* a-Zr2Al2O7, P_Al, mean across sites: DFT-HSE06 (remark: this method failed its lab check; a learned potential made the glass; only 3 of 6 sites gave a value) effective Hubbard U in charge state +1 -1.63 eV, effective Hubbard U in charge state 0 1.73 eV
* amorphous TiO2, Br on O's site, mean over sites: DFT-HSE06 (remark: this method failed its lab check; a learned potential made the glass; only 2 of 6 sites gave a value) effective Hubbard U in charge state 0 0.19 eV